NbSbTe4 (space group Cmc21) by r2SCAN+rVV10 => worst-axis resistivity scaling figure of merit ρ0 × λ 187 ×10⁻¹⁶ Ω m²
cesium mercury molybdenum chloride Cs2HgMoCl6 (space group R-3m) by r2SCAN+U+rVV10 => 5p orbital population per Cs atom (occupied states) 6.0, DOS-weighted average of E − E_VBM over occupied Cs 5p states -8.57 eV, 5d orbital population per Hg atom (occupied states) 10, DOS-weighted average of E − E_VBM over occupied Hg 5d states -6.64 eV, 4d orbital population per Mo atom (occupied states) 4.5, DOS-weighted average of E − E_VBM over occupied Mo 4d states -4.10 eV
titanium phosphide TiP2 (space group I4/mcm) by DFT (r2SCAN) => N(EF) 0.16 per eV per atom
Y-Sc-Mg compound YScMg4 (space group Immm) by DFT (r2SCAN) => nearest-neighbour spacing d(Mg–Mg) 2.97 Å, nearest-neighbour bond length d(Y–Sc) 3.26 Å
cobalt iridium phosphide CoIrP (space group F-43m) by DFT (r2SCAN) => shear modulus of elasticity 103 GPa, Young's modulus 274 GPa, Poisson ratio 0.33, ρ_calc 12.2 g/cm³, incompressibility K 270 GPa, universal anisotropy index A^U 1.3
Ca-Co-Ga compound CaCoGa5 (space group P4/mmm) by DFT (r2SCAN) => mean atomic volume 17 Å³/atom
sodium neptunium tin selenide Na3NpSn2Se6 (space group C2/m), 237Np Mössbauer spectrum by r2SCAN+rVV10 => neptunium isomer shift referenced to NpAl2 -2 mm/s
La-Pt-Ag-Ga compound La2Pt3AgGa4 (space group P-4m2) by DFT (r2SCAN) => worst-axis resistivity scaling figure of merit ρ0 × λ 36.0 ×10⁻¹⁶ Ω m²
Ca-Cu-Al compound CaCu3Al2 (space group P6/mmm) by DFT (r2SCAN) => shear modulus of elasticity 52.6 GPa, Young's modulus 133 GPa, Poisson ratio 0.26, ρ_calc 4.91 g/cm³, incompressibility K 91.3 GPa, universal anisotropy index A^U 0.28
barium iron uranium selenide Ba3FeUSe6 (space group R-3c) by r2SCAN+rVV10 shifted to the HSE06 gap => computed optical absorption onset relative to Eg 0.02 eV, threshold energy for direct absorption of 10 per micrometer 2.19 eV, coefficient of direct absorption for 589 nm light 1.5 per μm, ideal solar conversion efficiency of a 0.5 micron thick PV cell without phonon-assisted absorption 21.3 %
C10H8N2OS2 (space group P-1) by hybrid DFT (HSE06) => computed smallest direct gap 3.39 eV, bandgap calculated with spin–orbit coupling (SOC) 3.38 eV
CaY2Co (space group P4/mmm) by DFT (r2SCAN) => largest magnetic moment from the spin density integrated over an atomic sphere 1.52 Bohr magnetons
Ba-Sr-Au compound Ba4SrAu5 (space group P4/mmm) by DFT (r2SCAN) => ωp 4.49 eV, r.m.s. Fermi speed 5.50 ×10⁵ m/s, ρλ 14.5 ×10⁻¹⁶ Ω m², min. plasma freq. 4.31 eV, ωp,max 4.58 eV, ρλ along the most favorable axis 13.4 ×10⁻¹⁶ Ω m²
yttrium silver zirconium sulfide YAgZrS4 (space group Imma) by DFT (r2SCAN) => band-gap shift per unit pressure -44.0 meV/GPa, computed dE_g/d ln V 2.95 eV, computed hydrostatic deformation potential of the lowest direct gap (dE/d ln V) 2.95 eV, incompressibility K 67.0 GPa
CaAcAsH2 (space group Cmcm) by hybrid DFT (HSE06) => computed smallest direct gap 1.27 eV, bandgap calculated with spin–orbit coupling (SOC) 0.93 eV, computed spin-orbit-corrected direct band-gap energy 1.26 eV
La3Mg2Ge4 (space group C2/m) by DFT (r2SCAN) => E_form -0.8 eV atom⁻¹